According to HSE06, melilite-type CuSr2Si2O7 (remark: doubtful) has a computed maximum bandgap in the neighbourhood of the Fermi energy of 3.704 eV.
At the BEEF-vdW level, a neutral Se vacancy defect (site 3 of 5) in monoclinic ordered Hf0.2Zr0.8Se2 (C2/m) (30-atom supercell) (remark: doubtful: the moment doesn't fit the electron count, so bands are partly filled on this k-mesh) shows a net spin magnetization integrated over the cell of 1.112 μ_B and a largest local spin magnetic moment μ_spin of 0.255 μ_B.
According to HSE06, orthorhombic ordered Hg0.25Zn0.75S (Pmn21) has a computed maximum bandgap in the neighbourhood of the Fermi energy of 2.446 eV and a computed HOMO-LUMO energy gap ΔEHL of 2.446 eV.
At the r2SCAN level, neutral H at an interstitial site in trigonal VSrNaF6 (P312) (27-atom supercell) shows a net spin magnetization integrated over the cell of 7 μ_B and a largest local spin magnetic moment μ_spin of 2.169 μ_B.